First-principles data

MS-PBEl gives Nb incorporated on the Ag sublattice (NbAg) (site 2 of 2) in Ag3PSe4 (Pmn21) (sublattice concentration 1/12) (remark: doubtful: it includes the strain energy of another functional's geometry) a substitution energy of 0.02 eV. LDA predicts that Cd incorporated on the Mn sublattice (CdMn) (next to 4 Co and 4 Mn) in AlCoMn2 (F-43m) (sublattice concentration 1/16) (remark: doubtful) has a net spin moment of the cell of 27.07 μB and a largest spin moment on one atom of 2.684 μB. PBEsol+DMFT gives Co4FeMn3 (P4/mmm) a largest lasting moment of a d shell in the paramagnet of 3.300 μB and a largest instantaneous moment of a d shell of 3.515 μB. AM05 gives a neutral Ge self-interstitial (Ge_{i}) in TaZr5Ge4 (P4/m) (30-atom simulation cell) a density of states within about 0.4 eV of the Fermi level of 0.523 states/eV per atom.